Calculated properties

TlFeS2 (C2/m) by AM05 (remark: not the ground state; doubtful) => DOS within ~0.4 eV of E_F 0.673 states/eV per atom
La6Sb3Se2S (C2/m), uniaxial strain ε = +1.5% along [010] by hybrid DFT (HSE06) => DOS within ~0.4 eV of E_F 0.356 states/eV per atom, strain energy per atom 3.208 meV/atom, uniaxial normal stress (compression negative) 2.116 GPa
YTa3Al8 (R3m), lattice parameters set to YZr3Al8 values by DFT-PBEsol => DOS within ~0.4 eV of E_F 0.512 states/eV per atom
MnRh2Al3 (P4/mmm) by PBEsol+SOC => DOS within ~0.4 eV of E_F 0.399 states/eV per atom, maximum spin magnetic moment on a single atom 2.270 μ_B, largest orbital moment magnitude on any atom 0.036 μ_B
AlSe (Fm-3m) by DFT (r2SCAN) => DOS within ~0.4 eV of E_F 0.396 states/eV per atom, highest zone-center phonon frequency of the computed cell 153.0 cm⁻¹
AlPb3 (Pm-3m) by r²SCAN+rVV10 (remark: doubtful) => DOS within ~0.4 eV of E_F 0.549 states/eV per atom
ZrCuNi3Ga (R3m) by DFT (LDA) => DOS within ~0.4 eV of E_F 0.715 states/eV per atom
cubic RuTe2, under 3 GPa by DFT (LDA) => DOS within ~0.4 eV of E_F 0.581 states/eV per atom, G_VRH 86.21 GPa, E_VRH 217.9 GPa, stiffness matrix element C11 308.1 GPa, stiffness matrix element C12 76.64 GPa, stiffness matrix element C44 70.69 GPa
Zr3GaN (Cmcm) by r²SCAN+D3(BJ)-ATM => DOS within ~0.4 eV of E_F 0.543 states/eV per atom
Ti3WN2 (Imma) by hybrid DFT (HSE06) => DOS within ~0.4 eV of E_F 0.463 states/eV per atom
Ta2TiSi3C6 (P3m1) by hybrid DFT (HSE06) => DOS within ~0.4 eV of E_F 0.251 states/eV per atom, G_VRH 89.88 GPa, E_VRH 236.2 GPa, stiffness matrix element C11 388.4 GPa, stiffness matrix element C12 134.7 GPa, stiffness matrix element C13 119.9 GPa
InGa2N2Sb (P1) by DFT-PBEsol (remark: doubtful: it relaxed to a cell whose proportions differ from the given one's by over 8%) => DOS within ~0.4 eV of E_F 0.200 states/eV per atom
WTiMo2S8 (P-6m2) by HSE06+D3(BJ) => DOS within ~0.4 eV of E_F 0.089 states/eV per atom
PdSi2 (Fm-3m) by DFT-PBEsol => DOS within ~0.4 eV of E_F 0.299 states/eV per atom, highest zone-center phonon frequency of the computed cell 360.8 cm⁻¹
Mg2CuPt3Zn6 (Imm2) by HSEsol => DOS within ~0.4 eV of E_F 0.271 states/eV per atom, enthalpy of mixing ΔH_mix from the P6/mmm end members MgPt2Zn3 and MgCu2Zn3 -19.79 meV/atom
CrCo2In (I4/mmm) by vdW-DF-cx => DOS within ~0.4 eV of E_F 1.260 states/eV per atom, near-E_F spin polarization 62.37 %, maximum spin magnetic moment on a single atom 1.846 μ_B
Si4Ge2SnC (Cm) by DFT (r2SCAN) => DOS within ~0.4 eV of E_F 0.152 states/eV per atom, highest zone-center phonon frequency of the computed cell 761.0 cm⁻¹, enthalpy of mixing ΔH_mix from the Cm end members Si2GeSn and Si2GeC 161.4 meV/atom
HfNbTa2Ge2 (Cmcm) by GAM => DOS within ~0.4 eV of E_F 0.472 states/eV per atom
LiLuZn (P-62m) by MS-B86bl => DOS within ~0.4 eV of E_F 0.792 states/eV per atom
HfTaPt10 (C2/m), biaxially strained by -3% in the (001) plane by DFT (r2SCAN) => DOS within ~0.4 eV of E_F 0.677 states/eV per atom, mean in-plane stress (negative in compression) -10.31 GPa
W3Te4 (P63/m) by hybrid DFT (HSE06) => DOS within ~0.4 eV of E_F 0.420 states/eV per atom
Hf6CuAg5 (Cmm2) by N12 => DOS within ~0.4 eV of E_F 0.516 states/eV per atom
Ni2PtAg3Bi6 (R-3), biaxially strained by -0.5% in the (0001) plane by AM05 => DOS within ~0.4 eV of E_F 0.402 states/eV per atom
ordered TaWS3.5Se0.5 (P3m1) by rev-vdW-DF2 => DOS within ~0.4 eV of E_F 0.442 states/eV per atom